Computed values

## MnFe2PdNi2(110) (P4mm), film thickness 3.7 Å
PBEsol results
remark: doubtful
near-EF spin polarization: -52.03 %